Computed values

| formula | space group | case | functional | remark | result |
|---|---|---|---|---|---|
| InTi4N | C2/m, no. 12 | (101) surface | r2SCAN meta-GGA | - | surface energy 1.8 J/m2 |
| AuBi23Te24Se24 | Cm, no. 8 | - | r2SCAN+rVV10 | - | formation energy -0.3 eV/atom |
| GaZn2PN4 | I-4, no. 82 | C incorporated on the N sublattice (C_N) | the study of a defect (r2SCAN, against HSE06's band edges) | - | defect's formation energy in mid-gap, under the growth that favours it 2.06 eV; defect's formation energy in mid-gap on its cheapest site, under the growth that favours it 2.06 eV |
| Ti6Co7Al16 | Fm-3m | (331) surface | r2SCAN meta-GGA | - | surface energy 2.1 J/m2 |
| In3Ag4Na2 | P-3m1, no. 164 | (0001) surface | BEEF-vdW, on RPBE's structures | relaxed again into space group C2/m, with a volume 11% larger than its try's | adsorption energy of H by BEEF-vdW 0.26 eV; adsorption energy of Cl by BEEF-vdW -1.92 eV; adsorption energy of H less that of Cl by BEEF-vdW 2.18 eV |
| Ga16WTe8Se31 | Cm | - | HSEsol | - | formation energy -0.4 eV/atom |
| Bi8Lu7LaO32 | I4, no. 79 | - | B3LYP | - | computed band gap 2.4 eV |
| In4HgAs4Se | R3m, no. 160 | - | HSE06 hybrid DFT | - | computed band gap 0.2 eV |
| GaMnF5 | C2/c, no. 15 | - | r2SCAN meta-GGA | - | computed band gap 3.0 eV |
| Sc3TlN2 | P63/mmc, no. 194 | - | r2SCAN+rVV10 | - | shear modulus 93 GPa; Young's modulus 227 GPa |
| AlHg2CuSe4 | I-4, no. 82 | - | HSE06 hybrid DFT | - | computed band gap 0.9 eV |
| CaBiTaO5 | Pbca | (032) surface | r2SCAN meta-GGA | - | surface energy 0.8 J/m2 |
| RuGa35N36 | Cm, no. 8 | - | r2SCAN meta-GGA | the magnetic order is undecided | largest atomic moment 0.48 μB; magnetisation 0.01 T; lead of parallel spins over the best other order 0.0 meV per magnetic atom |
| Rh5Pr2B4 | Fmmm, no. 69 | - | r2SCAN meta-GGA | - | formation energy -0.7 eV/atom |
| Ti2VC3 | Immm | (103) surface | r2SCAN meta-GGA | - | work function 4.1 eV |
| Rh2CeGeSi | I4mm, no. 107 | (104) surface | r2SCAN meta-GGA | - | surface energy 1.4 J/m2 |